DFT results

formula, case, functional, remark, "stable defect charge at EF − EV = 0, with EV that of a-In₃GaZn₂O₈ [e]"
an O vacancy with added N near the interface of amorphous HfO2 on amorphous In3GaZn2O8, 0.5 Å into the amorphous In3GaZn2O8 from interface 2, TASK, one site in one model; shallow levels aren't counted; the defect moves or rebonds away from this site; includes a wider rearrangement of the stack; a more oxidized form may be more stable, 5